LAK with a full core hole on r2SCAN geometries gives an O atom (neighbours Ga at 1.84 Å (which has 4 O), Ga at 1.95 Å (5 O), In at 2.12 Å (6 O)) in amorphous-phase InGaZnO4 (defect-free melt-quenched model 7, after rearrangement to a lower-energy configuration, 1 eV broadening, energies calibrated against the measured peak of ZnO) (remark: such values missed their lab check; a learned potential made the glass) a photon energy at which the O K-edge absorption cross section first reaches 0.25 Mb of 532.01 eV, a center of mass of the O K-edge XAS spectrum between 528 and 548 eV of 538.80 eV, an O K-edge XAS peak position (1st of 3 peaks) of 534.4 eV, an E_peak (O K-edge XAS, 2nd of 3 peaks) of 537.2 eV and an E_peak (O K-edge absorption, peak 3 of 3) of 541.8 eV.